crystal  case  functional  remark  result
sapphire (aluminum(III) oxide)  O-O pair (O<sub>i</sub>–O<sub>i</sub>), defect charge -1, electron spin 1/2, point symmetry ~C1  DD-PBE0 on HSE06 geometries  this charge is never the stable one  total spin population on the Al atoms -0.02 electrons; total spin population on the O atoms 1.02 electrons
wurtzite aluminium nitride  B substituting for Al, Q = +1, S = 1/2, point group ~Cs  r2SCAN on HSE06 geometries  -  total spin population on the Al atoms 0.01 electrons; total spin population on the B atoms 0.00 electrons; total spin population on the N atoms 0.99 electrons
elemental silicon-I  Al-vacancy pair (Al<sub>Si</sub>–V<sub>Si</sub>), 0 charge state, S = 1/2, approximate C2h symmetry  PBEsol on HSE06 geometries  sensitive to the k-mesh  total spin population on the Al atoms 0.03 electrons; total spin population on the Si atoms 0.97 electrons